{"compound": "KO₃Ru", "space_group": "R3̄m", "method": "SevenNet-l3i5 (machine-learned potential)", "elastic constant C44 [GPa]": 13.87, "Poisson's ratio (Hill average)": 0.363, "longitudinal speed of sound in a polycrystal [km/s]": 4.600, "transverse speed of sound in a polycrystal [km/s]": 2.131, "elastic Debye temperature [K]": 292.2}
{"compound": "Ga₆S₃Se₂Te", "space_group": "P3m1", "method": "PET-OMat-S+D3(BJ) (machine-learned potential)", "elastic constant C44 [GPa]": 9.26, "Poisson's ratio (Hill average)": 0.249}
{"compound": "Cr5Ir4", "space_group": "I4/mmm", "method": "MACE-MPA-0 (machine-learned potential)", "elastic constant C44 [GPa]": 145.8, "highest zone-centre vibration of the computed cell [cm⁻¹]": 196.0, "Poisson's ratio (Hill average)": 0.242, "longitudinal speed of sound in a polycrystal [km/s]": 5.013, "transverse speed of sound in a polycrystal [km/s]": 2.924, "elastic Debye temperature [K]": 408.6}
{"compound": "CuGaIrPd", "space_group": "F4̄3m", "method": "PBEsol", "elastic constant C44 [GPa]": 114.4, "Poisson's ratio (Hill average)": 0.353, "longitudinal speed of sound in a polycrystal [km/s]": 4.845, "transverse speed of sound in a polycrystal [km/s]": 2.312, "elastic Debye temperature [K]": 326.7}
{"compound": "CoRuY₂", "space_group": "Fm3̄m", "method": "PBEsol", "elastic constant C44 [GPa]": 41.06, "Poisson's ratio (Hill average)": 0.312, "longitudinal speed of sound in a polycrystal [km/s]": 4.853, "transverse speed of sound in a polycrystal [km/s]": 2.536, "elastic Debye temperature [K]": 320.1}
{"compound": "CsAcS2", "space_group": "R3m", "method": "PET-MAD-S 1.6 (machine-learned potential)", "elastic constant C44 [GPa]": 14.70, "Poisson's ratio (Hill average)": 0.271, "longitudinal speed of sound in a polycrystal [km/s]": 3.471, "transverse speed of sound in a polycrystal [km/s]": 1.945, "elastic Debye temperature [K]": 197.5}
{"compound": "In₅PdZr", "space_group": "P4/mmm", "method": "PET-MAD-S 1.6 (machine-learned potential)", "elastic constant C44 [GPa]": 22.54, "Poisson's ratio (Hill average)": 0.365}
{"compound": "As₂Hf₆Mn", "space_group": "P6̄2m", "method": "MACE-MPA-0 (machine-learned potential)", "elastic constant C44 [GPa]": 91.77, "Poisson's ratio (Hill average)": 0.316, "longitudinal speed of sound in a polycrystal [km/s]": 4.215, "transverse speed of sound in a polycrystal [km/s]": 2.187, "elastic Debye temperature [K]": 273.8}
{"compound": "Al₃Ca₃Ge₂Pd", "space_group": "P6̄2m", "method": "MACE-MPA-0 (machine-learned potential)", "elastic constant C44 [GPa]": 52.50, "Poisson's ratio (Hill average)": 0.236, "longitudinal speed of sound in a polycrystal [km/s]": 5.422, "transverse speed of sound in a polycrystal [km/s]": 3.186, "elastic Debye temperature [K]": 382.4}
{"compound": "AlHfIr₂Sr", "space_group": "I4̄m2", "method": "SevenNet-0 (machine-learned potential)", "elastic constant C44 [GPa]": 29.44, "Poisson's ratio (Hill average)": 0.383, "longitudinal speed of sound in a polycrystal [km/s]": 3.776, "transverse speed of sound in a polycrystal [km/s]": 1.642, "elastic Debye temperature [K]": 199.9}
{"compound": "GaAl2N2P", "space_group": "P3m1", "method": "MACE-MPA-0 (machine-learned potential)", "elastic constant C44 [GPa]": 30.04, "Poisson's ratio (Hill average)": 0.337, "Vickers hardness (empirical estimate) [GPa]": 7.073}
{"compound": "BaCa6", "space_group": "R-3", "method": "PET-MAD-S 1.6 (machine-learned potential)", "elastic constant C44 [GPa]": 6.40, "Poisson's ratio (Hill average)": 0.323, "longitudinal speed of sound in a polycrystal [km/s]": 3.621, "transverse speed of sound in a polycrystal [km/s]": 1.852, "elastic Debye temperature [K]": 173.1}
{"compound": "CaCuY₂", "space_group": "P4/mmm", "method": "PET-OMAD-S (machine-learned potential)", "elastic constant C44 [GPa]": 23.26, "Poisson's ratio (Hill average)": 0.261, "longitudinal speed of sound in a polycrystal [km/s]": 4.012, "transverse speed of sound in a polycrystal [km/s]": 2.280, "elastic Debye temperature [K]": 250.3}
{"compound": "AsCuSr", "space_group": "P6̄m2", "method": "PET-MAD-S 1.6 (machine-learned potential)", "elastic constant C44 [GPa]": 30.78, "Poisson's ratio (Hill average)": 0.225, "longitudinal speed of sound in a polycrystal [km/s]": 4.458, "transverse speed of sound in a polycrystal [km/s]": 2.655, "elastic Debye temperature [K]": 309.9}
{"compound": "AgAu₃Zn₄", "space_group": "R3̄m", "method": "MACE-MPA-0 (machine-learned potential)", "elastic constant C44 [GPa]": 14.84, "Poisson's ratio (Hill average)": 0.427, "longitudinal speed of sound in a polycrystal [km/s]": 3.240, "transverse speed of sound in a polycrystal [km/s]": 1.154, "elastic Debye temperature [K]": 154.5}
{"compound": "Ca₃Lu₄O₉", "space_group": "R3", "method": "SevenNet-l3i5 (machine-learned potential)", "elastic constant C44 [GPa]": 34.79, "Poisson's ratio (Hill average)": 0.314}